{"formula": "near-interface N dangling bond back-bonded to two Al and one Ga for Si3N4 on polar Al0.25Ga0.75N faces", "case": "0.8 Å into the Al0.25Ga0.75N from interface 2, the N face, (000-1), of Al0.25Ga0.75N against Si3N4, total charge 0, reaction: N• + H2 → N-H + H", "xc": "RPBE", "remark": "one path at one site in one model; the released atom ends up bonded, not free; the start is hardly a minimum; the H2 is bound to the site; no saddle lies above both ends; not checked against measurements", "Ea,fwd [eV]": 0.00}